Computed values

formula & case & functional & remark & result \\
\hline
gaseous In(SiCl3)Cl2 & name: dichloro(trichlorosilyl)indium & ωB97M-V//ωB97X-D3(BJ) & - & Cl 3p share of the orbital emptied by vertical ionization 65 %; Si 3p share of the orbital emptied by vertical ionization 12 %; In 5s share of the orbital emptied by vertical ionization 6 %; In 5p share of the orbital emptied by vertical ionization 6 %; Si 3s share of the orbital emptied by vertical ionization 5 %; share of the orbital emptied by vertical ionization that lies outside the free atoms' occupied shells 5 % \\
monoclinic (P21/c) phase of HfO2 doped with Zr at 75% of cation sites in a planar arrangement filling adjacent cation layers in sequence, perpendicular to the polar phase's c axis & Zr24Hf8O64 periodic cell, no epitaxial constraint, relaxed lattice & r2SCAN & - & shortest edge of the pseudocubic cell 5.145 Å; middle edge of the pseudocubic cell 5.211 Å; longest edge of the pseudocubic cell 5.325 Å \\
pristine Ir(111) & surface Ir atom (bonded to 9 Ir, and to I and Hf of the adsorbate; 0.1 Å above the adsorbate-free surface's top heavy atom; one of 3 alike) beside intact adsorbed HfI4, surface coverage 0.98 nm⁻² & RPBE ΔSCF on r2SCAN+rVV10 geometries & its lab check passed, but had no case like this; partly dissociated, with a bond stretched by over 18%; at best metastable, as a reacted form is lower & core-level Ir 4f7/2 binding energy (from the Fermi level, calibrated to one measured line) 60.42 eV; core-level Ir 4f7/2 binding-energy shift (relative to the substrate's own line) -0.38 eV \\
intermediate of the gas-phase ligand exchange MoCp(CO)2(NO) + AlH3 → MoH(CO)2(NO) + AlH2Cp & spin singlet, original and newly formed bonds coexisting & ωB97X-D3(BJ) & - & entropy at 298 K and 1 bar relative to the separated reactants -162.9 J/(mol K); Mo-Al distance (additional bond between the two reactants) 2.62 Å; Mo-Al Mayer bond order (additional bond between the two reactants) 0.47; Mo-H distance (additional bond between the two reactants) 1.94 Å; Mo-H Mayer bond order (additional bond between the two reactants) 0.37; total Hirshfeld charge on the first reactant's atoms 0.01 e \\